Computed values

Within DFT (LDA), CsKSb<sub>2</sub>O<sub>4</sub> (C2, no. 5) (remark: doubtful: it relaxed to a cell whose proportions differ from the given one's by over 8%) is found to have a volume of 21 Å³ per atom.
RbBiTe<sub>2</sub> (R-3m, no. 166) was studied in DFT (r2SCAN), where its volume equals 39 Å³ per atom.
Within MACE-MPA-0 (machine-learned potential), Sn4SSeTe2 (R3m) is found to have a volume of 29 Å³ per atom.
Rb<sub>2</sub>Na<sub>2</sub>MgZn<sub>3</sub>As<sub>4</sub> (Fmm2, no. 42) was studied in DFT (LDA), where its volume equals 23 Å³ per atom.
ordered In<sub>0.8</sub>Ga<sub>0.2</sub>As (Imm2, no. 44) was studied in PET-OMat-S (machine-learned potential), where its volume equals 28 Å³ per atom.
Cd<sub>2</sub>Hg<sub>3</sub>STe<sub>4</sub> (Cm, no. 8) (-1.6% uniaxial strain along [010]) was studied in PBEsol0+SOC, where its volume equals 31 Å³ per atom.
Within r2SCAN+D3(BJ), V2TiWS8 (Pmm2) is found to have a volume of 18 Å³ per atom.
NbZn<sub>2</sub>Ga (P4/mmm, no. 123) was studied in SevenNet-l3i5 (machine-learned potential), where its volume equals 15 Å³ per atom.